Hf-Au-Zn compound HfAu2Zn (Fm-3m, No. 225), (110) face, 4.6 Å slab
functional: hybrid DFT (HSE06)
work function: 4.3 eV

Ca-La-Cu compound CaLa2Cu3 (P4/mmm, No. 123), (110) face, 10.0 Å slab
functional: DFT (LDA)
work function: 3.0 eV

Mg5MnPt6 (Immm), (001) surface, 12.4 Å film
functional: DFT-PBEsol
work function: 4.1 eV

indium tin selenide (InSn3Se4) (P4/mmm, No. 123), (110) face, 11.8 Å slab
functional: DFT (LDA)
work function: 4.4 eV

CrIr5, (10-10) film, about 12 Å thick ({11-20} on the underlying hexagonal axes), with Rh for the outermost Ir
functional: hybrid DFT (HSE06)
work function: 4.2 eV

Ni-In compound Ni7In3 (C2/m, No. 12), (100) face, 13.0 Å slab
functional: BLYP
work function: 3.9 eV

As1 P1 U1 (P4/nmm, No. 129), (100) face, 9.5 Å slab
functional: DFT (r2SCAN)
work function: 3.9 eV

Pd8InSn2 (Immm), (001) surface, 6.1 Å film
functional: DFT-PBEsol
work function: 5.0 eV

scandium germanide (ScGe3) (Cmcm, No. 63), (001) face, 3.8 Å slab
functional: hybrid DFT (HSE06)
work function: 4.2 eV

MgHf2Zr (P4mm), (110) surface, 6.6 Å film
functional: rev-vdW-DF2
work function: 3.9 eV

Br5 Cl1 Cs2 Ir1 (I4mm, No. 107), (100) face, 7.4 Å slab
functional: DFT-PBEsol
work function: 5.8 eV

lanthanum palladium gallium silicide (LaPdGa2Si) (Imm2, No. 44), (100) face, 12.5 Å slab
functional: WC
work function: 3.9 eV

Ag-Al compound Ag4Al (I4/m, No. 87), (100) face, 9.5 Å slab
functional: DFT-PBEsol
work function: 4.2 eV

iridium zinc boride (Ir2Zn2B) (P4/mbm, No. 127), (100) face, 5.7 Å slab
functional: DFT (r2SCAN)
work function: 4.5 eV

HfFeGe (I4/mmm), (001) surface, 13.1 Å film
functional: optB86b-vdW
remark: doubtful
work function: 3.6 eV

LaAuInGa2, (100) film, about 9 Å thick ({100} on the underlying tetragonal axes)
functional: DFT (r2SCAN)
work function: 4.0 eV

tantalum niobium tungsten carbide (Ta2NbWC4) (R3m, No. 160), (11-20) face, 7.8 Å slab
functional: r2SCAN+SOC
work function: 4.1 eV

Ta-Pd-Au compound Ta2Pd4Au3 (C2/m, No. 12), (001) face, 16.3 Å slab
functional: DFT (r2SCAN)
work function: 4.8 eV

Sc-Zn-In compound ScZnIn2, (001) slab, ~7 Å slab cut parallel to the {0001} planes of the hexagonal parent structure
functional: hybrid DFT (HSE06)
work function: 3.9 eV

Sc-Cu-Al compound Sc5Cu4Al, (101) slab, roughly 13 Å in thickness, a {510} face of the cubic parent, outermost copper substituted with palladium
functional: hybrid DFT (HSE06)
remark: doubtful
work function: 3.7 eV

Sr-Mg-In compound SrMg5In6 (Cmmm, No. 65), (010) face, 14.2 Å slab
functional: DFT-PBEsol
work function: 3.8 eV

Sc-Pt-Ni compound Sc3PtNi2 (P4/mmm, No. 123), (110) face, 9.0 Å slab
functional: DFT (r2SCAN)
work function: 3.6 eV

lead tin selenide (PbSn5Se6) (C2/m, No. 12), (010) face, 6.3 Å slab
functional: DFT (r2SCAN)
work function: 4.3 eV

Nb2SC MAX phase, (11-20) face, 6.5 Å slab
functional: AM05
work function: 3.9 eV

Ni-Ag-Cu-In compound Ni2AgCuIn8 (P422, No. 89), (110) face, 9.3 Å slab
functional: hybrid DFT (HSE06)
work function: 4.5 eV

Pt-Ni compound Pt2Ni3 (I4/mmm, No. 139), (110) face, 3.8 Å slab
functional: HSEsol
remark: doubtful: the cells may be in different spin or electronic states, so their differences needn't come from the stated change
work function: 5.2 eV

HfZrTa2Si2, (100) film, about 8 Å thick, with Ti for the outermost Ta
functional: vdW-DF-cx
work function: 3.6 eV

barium platinum silicide (BaPtSi3) (I4mm, No. 107), (100) face, 8.8 Å slab
functional: GAM
work function: 3.5 eV

scandium silver aluminum germanide (Sc3AgAl3Ge2) (P-62m, No. 189), (10-10) face, 17.5 Å slab
functional: BLYP
work function: 3.0 eV

Pd-Tl compound PdTl2 (I4/mcm, No. 140), (101) face, 6.5 Å slab
functional: DFT-PBEsol
work function: 4.0 eV

hafnium titanium molybdenum nitride (HfTiMo2N4) (C2/m, No. 12), (010) face, 5.8 Å slab
functional: r2SCAN+rVV10
work function: 3.1 eV

Mn-Ga compound Mn2Ga5 (P4/mbm, No. 127), (100) face, 8.7 Å slab
functional: DFT (LDA)
work function: 4.3 eV